Calculated properties

With DFT-PBEsol, we obtain for monoclinic As2Cd2CsK (C2/m) a highest Γ-point phonon frequency of the simulation cell of 202.8 1/cm.
With SCAN, we obtain for tetragonal GaI5K4 (I4) an electron effective mass of 0.54 m_e.
With DFT-HSE06, we obtain for rhombohedral AlHf2N (R-3m) a stiffness matrix element C13 of 103.6 GPa, a stiffness matrix element C33 of 261.8 GPa, a stiffness matrix element C44 of 96.45 GPa, a Poisson's ratio from the Hill-averaged bulk and shear moduli of 0.244, a polycrystalline longitudinal sound velocity of 5.274 km s⁻¹ and an isotropic aggregate VS of 3.070 km s⁻¹.
When unstrained SiC (3C, F-43m) is measured, the smallest direct gap is 6.0 eV (298 K). Calculations on 33R-SiC (R3m) (+1% biaxial strain in the (11-20) plane) with DFT-PBEsol yield a theoretical Eg (direct) of 2.957 eV.